Computed values

crystal & system & method & remark & ¹⁷O quadrupolar coupling constant C_Q [MHz] \\
\hline
amorphous InGaZnO$_{4}$ (a-InGaZnO$_{4}$) & O atom (bonded to 2 In and 2 Zn; 2.60 Å from the defect) at an O vacancy holding two H (charge +2; as one H on metal and a hydroxyl; the missing O was bonded to 1 In and 2 Ga; nearest metals Ga at 1.9 Å, Ga at 2.1 Å, In at 2.3 Å, Zn at 2.9 Å and Zn at 3.1 Å) & LAK on r²SCAN geometries & such values missed their lab check; a learned potential made the glass; includes a lasting rearrangement of the glass & 1.64 \\
amorphous In-Ga-Zn-O (In:Ga:Zn = 2:1:1) & O atom (bonded to 4 In; 3.73 Å from the defect) at an O vacancy (charge 0; the missing O was bonded to 3 In and 1 Ga; nearest metals In at 1.8 Å, Ga at 1.9 Å, In at 2.6 Å, In at 3.4 Å and In at 3.6 Å) & LAK on r²SCAN geometries & such values missed their lab check; a learned potential made the glass & 1.38 \\
amorphous In-Zn-O with In:Zn = 2:1 & O atom (bonded to 3 In and 1 Zn; 3.36 Å from the defect) at an O vacancy holding one H (charge -1; as H on metal; the missing O was bonded to 3 In and 1 Zn; nearest metals Zn at 1.8 Å, In at 1.8 Å, In at 2.2 Å, Zn at 2.9 Å and In at 3.2 Å) & HSE06 on r²SCAN geometries & such values missed their lab check; a learned potential made the glass; it may ionize in a larger cell; metals trap two of the electrons, and in HSE06 such forms are almost never as stable as charge +1 & 3.97 \\
amorphous In-Ga-Zn-O (In:Ga:Zn = 2:1:2) & O atom (bonded to 2 In, 1 Ga and 1 Zn at 1.99 to 2.29 Å), quenched, defect-free, sample ID 1 & LAK on r²SCAN geometries & such values missed their lab check; a learned potential made the glass & 1.63 \\